Compound & Symmetry & System & Method & Remark & Result \\
\hline
1T-HfSe2 & P-3m1 & +4.5% shear strain between [1-100] and [0001] & rVV10 & - & E(ε) − E(0) 1.618 meV/atom; shear component of the stress tensor 0.417 GPa \\
VSiGe & P3212 & - & optB88-vdW & - & theoretical VBM–CBM gap 0.00 eV \\
AlAgSiO$_4$ & I$\bar{4}$, No. 82 & - & HSE06 hybrid DFT & - & theoretical minimum direct energy gap 4.631 eV \\
Al4SiGe3O14 & R-3m & - & DD-r2SCANH+SOC & - & theoretical VBM–CBM gap 5.98 eV \\
Ca$_2$BaO$_3$ & Immm, No. 71 & - & GGA-PBEsol & - & formation enthalpy -2.79 eV per atom \\
WRh & P4/mmm & - & DFT-LDA & without LO-TO splitting & ω$_{max}$(Γ) 192 cm⁻¹ \\
Ga$_2$Ir & Fm$\bar{3}$m, No. 225 & - & N12 & - & density of electronic states g(E) within roughly 0.2 eV on either side of the Fermi level 0.432 states/eV per atom; ⟨v$_F$⟩ 8.633 10⁵ m/s; G$_{Hill}$ 30.37 GPa; Hill-averaged Young's modulus 85.36 GPa; second-order elastic constant C$_{11}$ 178.5 GPa; second-order elastic constant C$_{12}$ 136.6 GPa \\
IrMoTa$_2$ & Fm$\bar{3}$m, No. 225 & - & HSE06 hybrid DFT & - & V/N 16.1 Å³/atom \\
Ir$_3$Ru$_3$W$_2$ & P$\bar{6}$m2, No. 187 & - & r2SCAN meta-GGA & - & electrical resistivity at 300 K 10.8 μΩ·cm \\
GaZnBa & P6$_3$/mmc, No. 194 & - & HSE06 hybrid DFT & - & V/N 29.6 Å³/atom \\
AlIn$_3$P$_3$Sb & R3m, No. 160 & applied [0001]–[11$\bar{2}$0] shear of +2.25% & r2SCAN meta-GGA & without LO-TO splitting & ω$_{max}$(Γ) 351 cm⁻¹ \\
BeTe & F-43m & -0.75% uniaxial strain along [110] & GFN1-xTB (tight binding) & - & E(ε) − E(0) 0.559 meV/atom; uniaxial stress (tension positive) -1.143 GPa \\
NaICl$_2$ & R$\bar{3}$m, No. 166 & - & r2SCAN meta-GGA & - & effective mass of electrons 1.14 m_e \\
Cu3Zr2TiN6 & C2/m & - & r2SCAN meta-GGA & - & average Cu-site bond length (6 nearest neighbors) 2.318 Å \\
AlAuTi & F$\bar{4}$3m, No. 216 & - & BEEF-vdW & - & effective mass of electrons 0.63 m_e \\
PbSiO$_4$ & P$\bar{4}$2$_1$m, No. 113 & at the lattice parameters of SnSiO$_4$ & GGA-PBEsol & - & theoretical VBM–CBM gap 0.79 eV \\
ZnLaGe & Imma, No. 74 & - & r2SCAN meta-GGA & - & theoretical density 6.565 g/cc; mean NN distance 2.715 Å; cell parameter a 4.271 Å; length of lattice vector b 8.843 Å; lattice parameter c 7.418 Å; average Ge-site bond length (4 nearest neighbors) 2.708 Å \\
HgSc2Se2Te2 & C2 & - & r2SCAN meta-GGA & - & V/N 33.7 Å³/atom \\
Pb4GeSe2Te3 & R3m & - & GGA-PBEsol & - & second-order elastic constant C$_{33}$ 75.23 GPa; second-order elastic constant C$_{44}$ 49.79 GPa; ν$_H$ 0.243; v$_L$ (polycrystal) 3.380 km s⁻¹; transverse sound velocity v$_t$ of the polycrystalline aggregate 1.969 km s⁻¹; θ$_D$ from elastic constants 209.8 K \\
Mo$_2$Ti & Cmcm, No. 63 & - & GGA-PBEsol & - & V/N 15.3 Å³/atom \\
Au$_2$Nb$_5$Hf & P$\bar{4}$m2, No. 115 & - & GGA-PBEsol & - & theoretical VBM–CBM gap 0.00 eV \\
Pb$_3$Mg$_2$S$_3$Se$_2$ & R$\bar{3}$m, No. 166 & - & SOGGA & - & V/N 23.2 Å³/atom \\
Pb$_2$Cd$_4$Se$_5$Te & P3m1, No. 156 & at 0.5 GPa & GW (G₀W₀@r2SCAN) & - & theoretical minimum direct energy gap 1.133 eV \\
Ga$_4$AlAsBi$_4$ & R3m, No. 160 & at the lattice parameters of Ga$_4$AlAsSb$_4$ & GGA-PBEsol & - & density of electronic states g(E) within roughly 0.2 eV on either side of the Fermi level 0.076 states/eV per atom \\